Relaxed structures from a DFT study of Sc on Zr's site in HfZrO4 (P21)

They can include metastable forms and reference structures, such as a clean host or a free molecule. Learned potentials proposed many of the starting structures, and made any amorphous part.

A periodic cell (Hf16O64ScZr15, charge -1), relaxed in r2SCAN:
96
Lattice="-0.0046 0 10.5321 10.0993 0 5.2652 -0.0023 10.1551 5.266" pbc="T T T"
O 2.167 0.673 1.912
Sc 1.194 2.524 2.453
Zr 3.855 0.01 2.794
O 2.895 3.255 3.358
O 0.181 1.279 3.884
O 5.231 1.272 3.858
O 0.183 6.366 3.854
O 0.153 3.844 4.092
O 2.856 0.731 4.573
O 7.891 0.747 4.566
O 2.842 5.822 4.569
Hf 3.857 2.545 5.073
Hf 1.159 0.025 5.425
Hf 6.218 0.005 5.436
Hf 1.163 5.076 5.423
O 2.192 3.279 5.97
O 7.242 3.276 5.964
O 2.194 8.343 5.956
O 4.848 1.271 6.464
O 9.889 1.261 6.464
O 4.852 6.351 6.459
O 4.861 3.813 6.669
O 2.147 0.713 7.188
O 7.204 0.707 7.189
O 2.15 5.782 7.19
O 7.206 5.78 7.19
Zr 6.222 2.544 7.732
Zr 1.179 2.555 7.741
Zr 1.181 7.622 7.731
Zr 6.231 7.62 7.734
Zr 3.859 0.015 8.061
Zr 8.936 0.034 8.065
Zr 3.857 5.084 8.065
Zr 8.936 5.069 8.056
O 2.893 3.245 8.605
O 7.924 3.244 8.609
O 2.892 8.313 8.603
O 7.938 8.332 8.605
O 0.177 1.284 9.139
O 5.227 1.269 9.125
O 5.224 6.347 9.119
O 0.169 6.355 9.123
O 0.2 3.818 9.329
O 5.235 3.813 9.342
O 0.195 8.893 9.33
O 5.243 8.884 9.338
O 7.89 0.743 9.829
O 2.841 0.751 9.828
O 2.84 5.822 9.831
O 7.891 5.833 9.827
Hf 3.859 2.547 10.378
Hf 8.938 2.548 10.352
Hf 3.868 7.616 10.365
Hf 8.922 7.622 10.358
Hf 1.168 0.013 10.721
Hf 6.218 0.004 10.697
Hf 1.17 5.065 10.723
Hf 6.225 5.079 10.698
O 2.218 3.314 11.232
O 7.258 3.286 11.237
O 2.196 8.373 11.226
O 7.246 8.357 11.229
O 4.854 1.275 11.726
O 9.892 1.284 11.744
O 4.855 6.347 11.716
O 9.898 6.35 11.721
O 4.882 3.81 11.943
O 9.918 3.815 11.948
O 4.864 8.886 11.941
O 9.914 8.884 11.938
O 7.201 0.705 12.453
O 2.156 5.818 12.453
O 7.207 5.787 12.455
Zr 6.239 2.549 13.006
Zr 1.173 7.644 12.992
Zr 6.229 7.62 13.001
Zr 8.912 0.021 13.34
Zr 3.837 5.056 13.33
Zr 8.914 5.085 13.33
O 7.944 3.249 13.884
O 2.884 8.334 13.875
O 7.937 8.329 13.873
O 5.216 6.345 14.384
O 5.252 3.809 14.602
O 0.185 8.902 14.599
O 5.239 8.889 14.598
O 7.889 5.824 15.099
Hf 3.869 7.614 15.622
Hf 8.922 7.624 15.622
Hf 8.941 2.553 15.654
Hf 6.217 5.076 15.968
O 7.243 8.357 16.494
O 9.9 6.366 16.997
O 9.894 3.823 17.181
O 4.861 8.887 17.202
O 9.905 8.904 17.194

A periodic cell (Hf16O64ScZr15, charge +1), relaxed in r2SCAN with forces of up to 0.41 eV/Å left:
96
Lattice="-0.0046 0 10.5321 10.0993 0 5.2652 -0.0023 10.1551 5.266" pbc="T T T"
O 2.107 0.615 1.938
Sc 0.928 2.397 2.493
Zr 3.837 0.013 2.799
O 0.117 1.226 3.914
O 5.235 1.276 3.9
O 0.2 6.36 3.857
O 0.193 3.809 4.09
O 2.806 0.86 4.522
O 2.846 5.787 4.495
O 7.906 0.743 4.567
Hf 3.949 2.455 5.246
Hf 1.156 0.026 5.431
Hf 1.175 5.09 5.421
O 7.199 3.239 5.936
O 2.239 3.296 5.903
O 2.188 8.318 5.949
O 4.886 1.238 6.513
O 9.848 1.252 6.459
O 4.848 6.321 6.463
O 4.871 3.778 6.724
O 7.198 0.671 7.204
O 2.201 0.765 7.167
O 2.169 5.782 7.179
O 7.199 5.751 7.18
Zr 1.185 2.555 7.744
Zr 1.183 7.63 7.729
Zr 6.23 7.606 7.747
Zr 6.286 2.534 7.753
Zr 3.861 5.093 8.088
Zr 8.944 5.077 8.064
O 7.994 3.216 8.587
O 2.883 8.329 8.624
O 7.93 8.329 8.617
O 2.857 3.274 8.741
O 0.183 1.295 9.132
O 5.225 6.345 9.14
O 0.179 6.353 9.149
O 5.238 1.267 9.151
O 5.303 3.804 9.317
O 0.195 8.875 9.342
O 5.226 8.887 9.345
O 0.225 3.812 9.352
O 7.868 0.733 9.849
O 2.844 0.772 9.847
O 2.833 5.825 9.834
O 7.92 5.815 9.816
Hf 4.004 2.515 10.331
Hf 8.933 2.537 10.386
Hf 3.854 7.632 10.368
Hf 8.944 7.617 10.361
Hf 6.257 5.09 10.698
Hf 1.108 5.159 10.708
Hf 6.251 10.127 10.696
O 7.269 3.286 11.238
O 7.258 8.343 11.232
O 2.213 8.437 11.24
O 2.361 3.323 11.508
O 9.901 6.346 11.738
O 4.874 6.376 11.729
O 4.843 1.269 11.763
O 9.912 1.286 11.759
O 4.929 3.846 11.903
O 4.869 8.889 11.949
O 9.909 8.874 11.935
O 9.94 3.812 11.96
O 2.179 5.908 12.376
O 7.198 0.727 12.471
O 7.216 5.798 12.452
Zr 6.22 2.547 13.011
O 2.704 3.383 12.986
Zr 6.24 7.643 13.004
Zr 1.172 7.663 13
Zr 3.896 5.205 13.238
Zr 8.91 0.017 13.345
Zr 8.91 5.096 13.334
Zr 8.894 10.129 13.345
Zr 3.855 10.137 13.358
O 7.897 3.285 13.902
O 2.892 8.327 13.888
O 7.94 8.307 13.894
O 5.266 6.352 14.401
O 5 3.799 14.583
O 0.187 8.904 14.597
O 5.236 8.885 14.619
O 7.896 5.805 15.117
Hf 8.927 2.556 15.631
Hf 3.873 7.595 15.641
Hf 8.909 7.629 15.641
Hf 6.205 5.056 15.967
Hf 6.222 10.135 15.998
Hf 1.174 10.153 15.989
O 7.24 8.356 16.518
O 9.889 6.385 17.015
O 9.901 3.833 17.146
O 4.849 8.869 17.219
O 9.908 8.914 17.196

A periodic cell (Hf16O64ScZr15, atomic moments summing to 0.9 μB), relaxed in r2SCAN with forces of up to 0.14 eV/Å left:
96
Lattice="-0.0046 0 10.5321 10.0993 0 5.2652 -0.0023 10.1551 5.266" pbc="T T T"
O 2.168 0.68 1.91
Sc 1.15 2.511 2.462
Zr 3.856 0.009 2.791
O 2.867 3.268 3.366
O 0.176 1.271 3.888
O 5.232 1.275 3.855
O 0.182 6.361 3.856
O 0.161 3.837 4.093
O 2.857 0.737 4.569
O 7.891 0.743 4.562
O 2.841 5.821 4.562
Hf 3.895 2.532 5.083
Hf 1.16 0.023 5.422
Hf 1.153 5.091 5.422
O 2.212 3.285 5.964
O 7.238 3.276 5.963
O 2.199 8.345 5.961
O 4.851 1.268 6.465
O 9.886 1.262 6.465
O 4.852 6.348 6.463
O 4.855 3.808 6.673
O 2.149 0.717 7.186
O 7.204 0.707 7.187
O 2.152 5.781 7.186
O 7.206 5.781 7.189
Zr 1.154 2.543 7.743
Zr 6.231 2.543 7.731
Zr 1.171 7.621 7.737
Zr 6.235 7.623 7.735
Zr 3.86 0.013 8.058
Zr 8.931 0.027 8.065
Zr 3.863 5.098 8.064
Zr 8.932 5.069 8.056
O 2.878 3.249 8.613
O 7.93 3.244 8.607
O 2.888 8.315 8.604
O 7.941 8.331 8.606
O 0.175 1.279 9.141
O 5.228 1.269 9.123
O 0.169 6.35 9.127
O 5.226 6.35 9.124
O 0.207 3.812 9.335
O 5.237 3.814 9.337
O 0.196 8.888 9.33
O 5.244 8.887 9.333
O 7.888 0.742 9.827
O 2.838 0.754 9.826
O 2.836 5.825 9.826
O 7.89 5.83 9.827
Hf 3.893 2.534 10.368
Hf 8.932 2.544 10.35
Hf 3.877 7.618 10.363
Hf 8.921 7.622 10.357
Hf 1.166 0.013 10.72
Hf 1.158 5.086 10.718
Hf 6.228 5.08 10.7
Hf 6.221 10.154 10.702
O 2.235 3.319 11.244
O 7.255 3.288 11.236
O 2.2 8.37 11.23
O 7.246 8.357 11.23
O 4.857 1.272 11.727
O 9.893 1.285 11.744
O 4.856 6.349 11.721
O 9.895 6.352 11.726
O 4.867 3.804 11.946
O 9.923 3.815 11.945
O 4.861 8.884 11.939
O 9.914 8.883 11.935
O 2.161 5.815 12.448
O 7.203 0.707 12.451
O 7.205 5.788 12.456
Zr 6.245 2.548 13.002
Zr 1.162 7.644 12.997
Zr 6.233 7.627 13.001
Zr 8.909 0.015 13.336
Zr 3.853 5.086 13.327
Zr 8.91 5.085 13.331
O 7.949 3.248 13.881
O 2.881 8.332 13.878
O 7.939 8.328 13.874
O 5.221 6.35 14.39
O 5.245 3.814 14.595
O 0.189 8.899 14.597
O 5.239 8.891 14.595
O 7.888 5.821 15.097
Hf 3.88 7.616 15.625
Hf 8.917 7.624 15.622
Hf 8.933 2.551 15.652
Hf 6.22 5.075 15.972
Hf 6.221 10.152 15.965
O 7.241 8.354 16.496
O 9.899 6.369 17
O 9.894 3.825 17.174
O 4.858 8.883 17.199
O 9.907 8.904 17.191

A periodic cell (Hf32O128ScZr31, charge -1), relaxed in r2SCAN:
192
Lattice="10.1016 -10.1551 -0.0009 -10.1016 -10.1551 0.0009 -10.097 0 -10.5312" pbc="T T T"
Hf -13.971 -15.23 -10.356
Hf -3.87 -10.151 -10.358
Hf -13.976 -10.147 -10.36
Hf -8.924 -10.143 -10.36
Hf -13.976 -5.07 -10.358
Hf -8.923 -5.07 -10.358
Hf -8.922 -15.244 -10.344
Hf -19.025 -10.139 -10.341
O -7.872 -16.994 -9.836
O -2.848 -11.955 -9.835
O -12.944 -11.95 -9.832
O -7.892 -11.935 -9.834
O -12.939 -6.869 -9.828
O -7.895 -6.873 -9.83
O -2.857 -6.88 -9.837
O -7.9 -1.812 -9.838
O -5.238 -13.955 -9.34
O -10.29 -13.941 -9.33
O -15.339 -8.874 -9.334
O -10.293 -8.871 -9.328
O -5.247 -8.88 -9.334
O -0.205 -8.891 -9.334
O -10.293 -3.802 -9.332
O -5.243 -3.802 -9.331
O -10.301 -16.485 -9.154
O -5.211 -16.493 -9.123
O -15.328 -11.42 -9.129
O -10.281 -11.408 -9.129
O -5.229 -11.419 -9.122
O -0.179 -11.424 -9.125
O -10.276 -6.338 -9.124
O -5.233 -6.34 -9.126
O -7.931 -19.639 -8.618
O -12.99 -14.526 -8.607
O -7.936 -14.491 -8.61
O -2.885 -14.522 -8.607
O -12.989 -9.444 -8.608
O -7.942 -9.441 -8.606
O -2.895 -9.449 -8.604
O -7.942 -4.373 -8.605
Sc -8.902 -17.782 -8.078
Zr -13.962 -12.685 -8.063
Zr -8.916 -12.672 -8.065
Zr -3.864 -12.685 -8.06
Zr -13.965 -7.603 -8.059
Zr -8.914 -7.6 -8.062
Zr -3.863 -7.608 -8.065
Zr -8.913 -2.525 -8.066
Zr -11.257 -15.239 -7.739
Zr -6.256 -15.249 -7.726
Zr -16.344 -10.14 -7.736
Zr -11.282 -10.137 -7.729
Zr -6.232 -10.14 -7.732
Zr -1.159 -10.117 -7.729
Zr -11.281 -5.063 -7.732
Zr -6.23 -5.064 -7.731
O -7.196 -17.049 -7.168
O -12.256 -11.975 -7.189
O -7.208 -11.972 -7.184
O -2.154 -11.982 -7.189
O -12.249 -6.905 -7.188
O -7.205 -6.906 -7.188
O -2.167 -6.91 -7.189
O -7.199 -1.842 -7.192
O -4.873 -13.96 -6.668
O -9.915 -13.942 -6.671
O -14.964 -8.879 -6.671
O -9.916 -8.874 -6.666
O -4.871 -8.879 -6.667
O -9.917 -3.8 -6.67
O -4.867 -3.804 -6.671
O 0.186 -8.876 -6.644
O -4.833 -16.496 -6.458
O -14.949 -11.421 -6.459
O -9.906 -11.408 -6.461
O -4.852 -11.416 -6.464
O 0.203 -11.418 -6.468
O -9.901 -6.336 -6.463
O -4.855 -6.338 -6.462
O -9.941 -16.465 -6.436
O -7.256 -14.478 -5.956
O -2.2 -14.486 -5.968
O -12.302 -9.405 -5.963
O -7.253 -9.406 -5.964
O -2.206 -9.411 -5.965
O 2.864 -9.425 -5.955
O -7.25 -4.335 -5.965
O -2.204 -4.323 -5.965
Hf -6.236 -17.761 -5.453
Hf -11.275 -12.688 -5.437
Hf -6.224 -12.688 -5.437
Hf -1.172 -12.682 -5.442
Hf -11.271 -7.607 -5.433
Hf -6.222 -7.607 -5.434
Hf -1.156 -7.606 -5.443
Hf -6.222 -2.531 -5.435
Hf -8.935 -15.232 -5.1
Hf -3.878 -15.224 -5.095
Hf -13.983 -10.145 -5.095
Hf -8.928 -10.146 -5.091
Hf -3.874 -10.148 -5.096
Hf 1.167 -10.132 -5.106
Hf -8.927 -5.068 -5.095
Hf -3.869 -5.072 -5.096
O -2.842 -17.023 -4.563
O 2.203 -11.951 -4.57
O -7.899 -11.945 -4.563
O -2.848 -11.949 -4.566
O -7.899 -6.869 -4.569
O -2.846 -6.868 -4.561
O 2.199 -6.872 -4.552
O -2.848 -1.792 -4.564
O -5.245 -13.95 -4.065
O -0.195 -13.95 -4.071
O -10.297 -8.873 -4.063
O -5.246 -8.874 -4.068
O -0.199 -8.871 -4.05
O 4.86 -8.876 -4.063
O -5.242 -3.797 -4.067
O -0.197 -3.796 -4.065
O -5.228 -16.488 -3.858
O -0.179 -16.49 -3.866
O -10.281 -11.414 -3.858
O -5.23 -11.416 -3.859
O -0.185 -11.411 -3.866
O 4.87 -11.415 -3.861
O -5.231 -6.338 -3.861
O -0.178 -6.338 -3.841
O -2.891 -19.598 -3.342
O -7.944 -14.519 -3.332
O -2.893 -14.519 -3.342
O 2.158 -14.519 -3.347
O -7.943 -9.443 -3.342
O -2.896 -9.447 -3.339
O 2.154 -9.443 -3.34
O -2.891 -4.365 -3.339
Zr -3.863 -17.755 -2.797
Zr -8.917 -12.678 -2.795
Zr -3.866 -12.679 -2.798
Zr 1.183 -12.676 -2.804
Zr -8.917 -7.599 -2.796
Zr -3.867 -7.6 -2.798
Zr 1.185 -7.6 -2.792
Zr -3.866 -2.522 -2.798
Zr -6.234 -15.218 -2.467
Zr -1.182 -15.218 -2.466
Zr -11.284 -10.136 -2.458
Zr -6.232 -10.138 -2.464
Zr -1.183 -10.138 -2.466
Zr 3.867 -10.137 -2.47
Zr -6.234 -5.061 -2.465
Zr -1.182 -5.061 -2.463
O -2.154 -17.056 -1.921
O -7.203 -11.984 -1.923
O -2.156 -11.981 -1.925
O 2.893 -11.98 -1.928
O -7.201 -6.906 -1.936
O -2.157 -6.904 -1.918
O 2.896 -6.903 -1.917
O -2.156 -1.827 -1.921
O -4.868 -13.955 -1.404
O 0.177 -13.951 -1.41
O -9.918 -8.872 -1.401
O -4.864 -8.882 -1.408
O 0.181 -8.877 -1.397
O 5.232 -8.875 -1.404
O -4.866 -3.799 -1.406
O 0.184 -3.799 -1.401
O -4.855 -16.492 -1.198
O 0.203 -16.49 -1.214
O -9.907 -11.413 -1.196
O -4.854 -11.415 -1.197
O 0.198 -11.411 -1.2
O 5.246 -11.414 -1.199
O -4.856 -6.334 -1.196
O 0.196 -6.336 -1.191
O -2.203 -14.485 -0.701
O 2.848 -14.481 -0.709
O -7.254 -9.405 -0.707
O -2.201 -9.408 -0.698
O 2.848 -9.405 -0.701
O 7.896 -9.414 -0.701
O -2.2 -4.332 -0.697
O 2.85 -4.336 -0.696
Hf -6.223 -12.69 -0.169
Hf -1.169 -12.687 -0.171
Hf 3.877 -12.69 -0.17
Hf -6.237 -7.605 -0.161
Hf -1.173 -7.607 -0.167
Hf 3.881 -7.609 -0.169
Hf -1.172 -2.529 -0.167
Hf -1.155 -17.757 -0.149

A periodic cell (Hf32O128ScZr31, charge +1), relaxed in r2SCAN with forces of up to 0.11 eV/Å left:
192
Lattice="10.1016 -10.1551 -0.0009 -10.1016 -10.1551 0.0009 -10.097 0 -10.5312" pbc="T T T"
Hf -13.972 -15.226 -10.355
Hf -8.985 -15.135 -10.359
Hf -13.956 -10.166 -10.353
Hf -8.927 -10.128 -10.37
Hf -3.873 -10.141 -10.368
Hf -13.932 -5.061 -10.38
Hf -8.918 -5.067 -10.362
Hf -19.011 -10.16 -10.347
O -12.952 -11.945 -9.829
O -7.9 -11.904 -9.844
O -2.832 -11.938 -9.836
O -12.922 -6.874 -9.842
O -7.892 -6.869 -9.837
O -2.851 -6.876 -9.838
O -7.898 -1.821 -9.845
O -7.709 -16.977 -9.548
O -10.312 -13.917 -9.333
O -5.221 -13.926 -9.349
O -15.338 -8.877 -9.316
O -10.292 -8.863 -9.337
O -5.251 -8.868 -9.34
O -0.25 -8.903 -9.341
O -10.288 -3.801 -9.336
O -5.239 -3.798 -9.335
O -10.274 -16.471 -9.184
O -5.15 -16.454 -9.174
O -15.331 -11.415 -9.125
O -10.288 -11.394 -9.142
O -5.231 -11.407 -9.132
O -0.179 -11.432 -9.131
O -10.275 -6.334 -9.122
O -5.231 -6.336 -9.123
O -7.922 -14.402 -8.685
O -7.982 -19.675 -8.608
O -12.988 -14.526 -8.608
O -2.878 -14.504 -8.626
O -2.92 -9.464 -8.602
O -12.992 -9.43 -8.605
O -7.945 -9.433 -8.61
O -7.935 -4.367 -8.609
O -7.371 -16.935 -8.084
Zr -13.97 -12.685 -8.056
Zr -3.851 -12.654 -8.078
Zr -8.92 -12.641 -8.072
Zr -13.969 -7.604 -8.068
Zr -8.913 -7.597 -8.064
Zr -3.871 -7.606 -8.064
Zr -8.914 -2.526 -8.064
Sc -9.167 -17.914 -8.045
Zr -6.196 -15.097 -7.843
Zr -11.273 -15.24 -7.743
Zr -1.218 -10.179 -7.731
Zr -16.363 -10.142 -7.744
Zr -11.279 -10.133 -7.736
Zr -6.235 -10.133 -7.738
Zr -11.282 -5.058 -7.734
Zr -6.232 -5.064 -7.731
O -12.262 -11.97 -7.189
O -7.197 -11.978 -7.198
O -2.152 -12.002 -7.182
O -12.308 -6.873 -7.164
O -7.215 -6.893 -7.17
O -2.143 -6.927 -7.208
O -7.209 -1.817 -7.176
O -9.916 -13.955 -6.692
O -4.831 -13.951 -6.685
O -9.924 -8.87 -6.671
O -4.883 -8.873 -6.669
O -9.921 -3.811 -6.669
O -4.87 -3.799 -6.667
O -14.966 -8.876 -6.646
O 0.111 -8.937 -6.63
O -9.921 -16.507 -6.464
O -5.094 -16.504 -6.494
O -14.961 -11.415 -6.459
O -9.902 -11.408 -6.469
O -4.858 -11.416 -6.468
O 0.197 -11.441 -6.462
O -9.915 -6.344 -6.455
O -4.849 -6.338 -6.462
O -7.255 -14.505 -6.054
O -2.204 -14.502 -5.96
O -12.289 -9.411 -5.965
O -7.26 -9.4 -5.964
O -2.238 -9.413 -5.968
O 2.812 -9.302 -6.023
O -7.256 -4.326 -5.962
O -2.2 -4.333 -5.977
Hf -11.266 -12.695 -5.448
Hf -6.224 -12.697 -5.45
Hf -1.173 -12.701 -5.43
Hf -11.272 -7.612 -5.427
Hf -6.219 -7.609 -5.432
Hf -1.176 -7.617 -5.44
Hf -6.218 -2.534 -5.43
Hf -6.147 -17.856 -5.305
Hf -3.892 -15.252 -5.117
Hf -8.925 -15.22 -5.139
Hf -13.939 -10.183 -5.098
Hf -3.89 -10.156 -5.095
Hf -8.927 -10.145 -5.093
Hf 1.161 -10.143 -5.114
Hf -8.924 -5.075 -5.093
Hf -3.876 -5.063 -5.099
O 2.237 -6.858 -4.7
O -2.88 -17.051 -4.59
O -7.893 -11.951 -4.58
O -2.849 -11.953 -4.568
O 2.217 -11.918 -4.563
O -2.845 -6.861 -4.574
O -2.84 -1.808 -4.571
O -7.883 -6.86 -4.52
O -5.247 -13.98 -4.093
O -0.189 -13.953 -4.059
O -10.285 -8.867 -4.058
O -5.248 -8.882 -4.059
O -0.188 -8.876 -4.065
O -5.243 -3.802 -4.062
O -0.189 -3.8 -4.082
O 4.896 -8.912 -4.03
O -0.185 -16.493 -3.852
O -10.275 -11.415 -3.866
O -5.239 -11.435 -3.864
O -0.176 -11.41 -3.87
O 4.883 -11.424 -3.855
O -5.241 -6.345 -3.858
O -0.146 -6.34 -3.875
O -5.204 -16.521 -3.831
O -7.926 -14.524 -3.381
O -2.897 -14.54 -3.369
O 2.198 -9.406 -3.392
O -2.869 -19.602 -3.346
O 2.161 -14.507 -3.344
O -7.938 -9.439 -3.333
O -2.891 -9.442 -3.348
O -2.886 -4.372 -3.345
Zr -3.827 -17.769 -2.761
Zr -8.913 -12.684 -2.811
Zr -3.866 -12.69 -2.812
Zr 1.187 -12.667 -2.812
Zr -8.917 -7.599 -2.784
Zr -3.838 -7.594 -2.829
Zr 1.192 -7.599 -2.818
Zr -3.858 -2.534 -2.793
Zr -6.231 -15.218 -2.473
Zr -1.184 -15.203 -2.471
Zr -6.235 -10.155 -2.468
Zr 3.87 -10.154 -2.453
Zr -11.269 -10.143 -2.455
Zr -1.181 -10.133 -2.475
Zr -6.237 -5.055 -2.458
Zr -1.16 -5.063 -2.484
O 2.904 -6.907 -1.96
O -2.127 -17.042 -1.929
O -7.206 -11.98 -1.928
O -2.16 -11.983 -1.934
O 2.89 -11.974 -1.926
O -2.129 -6.912 -1.943
O -2.155 -1.822 -1.922
O -7.242 -6.876 -1.783
O -4.866 -13.956 -1.415
O 0.184 -13.937 -1.392
O -9.915 -8.868 -1.39
O -4.844 -8.876 -1.398
O 0.198 -8.865 -1.427
O 5.233 -8.883 -1.404
O -4.872 -3.803 -1.403
O 0.199 -3.798 -1.416
O -4.847 -16.496 -1.191
O 0.242 -16.485 -1.183
O -9.899 -11.415 -1.203
O -4.851 -11.414 -1.201
O 0.195 -11.402 -1.212
O 5.244 -11.42 -1.196
O -4.8 -6.338 -1.239
O 0.213 -6.331 -1.206
O -2.201 -14.478 -0.709
O 2.84 -14.473 -0.705
O -7.24 -9.382 -0.692
O -2.185 -9.421 -0.699
O 2.847 -9.399 -0.715
O 7.886 -9.387 -0.716
O -2.172 -4.331 -0.718
O 2.857 -4.341 -0.714
Hf -1.165 -17.749 -0.165
Hf -6.218 -12.693 -0.173
Hf -1.187 -12.658 -0.182
Hf 3.86 -12.671 -0.175
Hf -6.088 -7.636 -0.216
Hf -1.156 -7.604 -0.181
Hf 3.879 -7.604 -0.175
Hf -1.155 -2.529 -0.176

A periodic cell (Hf16O64ScZr15, charge +1), relaxed in r2SCAN with forces of up to 0.40 eV/Å left:
96
Lattice="-0.0046 0 10.5321 10.0993 0 5.2652 -0.0023 10.1551 5.266" pbc="T T T"
Sc 1.068 2.719 2.547
O 2.861 3.273 3.382
O 0.19 1.295 3.854
O 5.285 1.268 3.93
O 0.187 6.384 3.88
O 0.151 3.863 4.103
O 2.808 0.719 4.396
O 7.949 0.701 4.6
O 2.833 5.898 4.581
Hf 3.856 2.541 5.085
Hf 1.154 0.036 5.429
Hf 1.165 5.108 5.438
Hf 6.247 0.021 5.484
O 7.216 3.241 5.97
O 2.194 3.304 5.971
O 2.266 8.563 6.026
O 4.829 1.26 6.486
O 10.05 1.316 6.482
O 4.88 6.32 6.456
O 4.85 3.802 6.685
O 2.2 9.741 6.963
O 2.172 0.745 7.139
O 7.236 0.731 7.197
O 2.166 5.847 7.18
O 7.211 5.764 7.186
Zr 1.178 2.581 7.718
Zr 6.261 7.567 7.729
Zr 6.206 2.554 7.763
Zr 1.153 7.651 7.798
Zr 3.851 0.012 8.072
Zr 8.949 0.028 8.057
Zr 3.848 5.098 8.078
Zr 8.919 5.109 8.086
Zr 4.025 10.038 8.168
O 2.864 3.273 8.629
O 7.917 3.268 8.62
O 2.983 8.146 8.637
O 7.941 8.307 8.594
O 0.117 1.304 9.063
O 5.245 6.33 9.142
O 0.191 6.365 9.141
O 5.196 1.261 9.164
O 0.183 3.816 9.343
O 5.227 3.8 9.348
O 0.219 8.905 9.322
O 5.281 8.876 9.351
O 7.888 0.74 9.83
O 2.765 0.795 9.837
O 2.863 5.756 9.885
O 7.892 5.825 9.851
Hf 3.829 2.563 10.392
Hf 8.911 2.55 10.355
Hf 3.877 7.565 10.408
Hf 8.909 7.619 10.367
Hf 1.012 0.07 10.515
Hf 6.206 0.02 10.704
Hf 1.164 5.049 10.731
Hf 6.217 5.061 10.705
O 7.229 8.348 11.229
O 2.219 8.389 11.25
O 2.176 3.257 11.299
O 7.233 3.253 11.252
O 9.88 1.286 11.719
O 9.921 6.382 11.749
O 4.749 1.237 11.796
O 4.868 6.324 11.754
O 9.905 3.831 11.946
O 9.883 8.899 11.864
O 4.857 3.801 11.951
O 4.866 8.882 11.959
O 7.143 0.708 12.468
O 2.147 5.803 12.471
O 7.218 5.774 12.459
Zr 6.21 2.562 13.017
Zr 1.179 7.635 12.978
Zr 6.265 7.616 12.986
Zr 8.86 0.006 13.28
Zr 3.827 5.05 13.342
Zr 8.917 5.092 13.345
O 7.913 3.259 13.911
O 7.98 8.323 13.859
O 2.859 8.36 13.962
O 5.235 6.342 14.397
O 0.162 8.895 14.54
O 5.214 3.807 14.612
O 5.286 8.886 14.578
O 7.897 5.827 15.113
Hf 4.013 7.58 15.581
Hf 8.923 7.627 15.632
Hf 8.916 2.561 15.654
Hf 6.235 5.037 15.973
O 7.258 8.376 16.497
O 9.909 6.379 17.008
O 9.836 3.86 17.19
O 4.885 8.836 17.18
O 9.919 8.913 17.173

A periodic cell (Hf16O64ScZr15, charge +1), relaxed in HSE06 with forces of up to 0.27 eV/Å left:
96
Lattice="-0.0046 0 10.5321 10.0993 0 5.2652 -0.0023 10.1551 5.266" pbc="T T T"
O 2.129 0.639 1.925
Sc 0.924 2.388 2.485
Zr 3.833 0.01 2.798
O 0.195 6.356 3.844
O 0.108 1.222 3.897
O 5.232 1.274 3.886
O 0.184 3.803 4.08
O 2.811 0.864 4.506
O 7.915 0.739 4.558
Hf 3.948 2.454 5.245
Hf 1.16 0.024 5.428
Hf 1.179 5.083 5.42
O 7.188 3.237 5.946
O 2.231 3.291 5.906
O 2.179 8.314 5.962
O 4.891 1.237 6.515
O 9.858 1.248 6.467
O 4.857 6.321 6.468
O 4.874 3.779 6.733
O 7.215 0.691 7.203
O 2.22 0.779 7.168
O 2.188 5.796 7.178
O 7.215 5.766 7.18
Zr 1.186 2.547 7.746
Zr 1.182 7.622 7.731
Zr 6.229 7.601 7.747
Zr 6.283 2.531 7.752
Zr 3.859 5.085 8.089
Zr 8.942 5.07 8.064
O 7.968 3.235 8.591
O 7.911 8.342 8.619
O 2.861 8.351 8.628
O 2.846 3.285 8.733
O 0.181 1.292 9.12
O 5.233 1.27 9.14
O 0.176 6.347 9.14
O 5.219 6.341 9.126
O 5.288 3.8 9.317
O 0.182 8.871 9.337
O 5.216 8.884 9.342
O 0.216 3.809 9.351
O 7.874 0.728 9.841
O 2.853 0.772 9.835
O 2.839 5.827 9.826
O 7.929 5.811 9.809
Hf 3.997 2.51 10.331
Hf 8.931 2.53 10.384
Hf 3.85 7.628 10.368
Hf 8.94 7.611 10.36
Hf 6.263 5.083 10.7
Hf 1.111 5.16 10.71
Hf 6.255 10.122 10.695
O 7.263 3.279 11.248
O 7.252 8.343 11.244
O 2.205 8.436 11.25
O 2.37 3.34 11.541
O 9.913 6.342 11.746
O 4.881 6.37 11.738
O 4.857 1.269 11.766
O 9.923 1.283 11.765
O 4.939 3.845 11.921
O 9.948 3.809 11.975
O 4.875 8.885 11.965
O 9.915 8.872 11.952
O 2.199 5.933 12.377
O 7.219 0.739 12.47
O 7.235 5.812 12.452
Zr 6.221 2.538 13.009
O 2.69 3.392 12.97
Zr 6.241 7.637 13.004
Zr 1.173 7.66 13.001
Zr 3.901 5.203 13.233
Zr 8.913 0.01 13.346
Zr 8.911 5.086 13.335
Zr 8.891 10.123 13.348
Zr 3.856 10.132 13.359
O 7.88 3.298 13.901
O 7.92 8.325 13.897
O 2.872 8.351 13.893
O 5.258 6.354 14.382
O 4.996 3.799 14.579
O 0.177 8.899 14.591
O 5.225 8.884 14.614
O 2.851 5.78 15.013
O 7.902 5.804 15.105
Hf 8.921 2.552 15.63
Hf 3.868 7.593 15.642
Hf 8.903 7.625 15.64
Hf 6.207 5.055 15.968
Hf 1.18 10.146 15.99
Hf 6.227 10.129 15.999
O 7.23 8.35 16.527
O 9.899 6.382 17.018
O 9.902 3.832 17.156
O 4.852 8.869 17.234
O 9.912 8.911 17.211
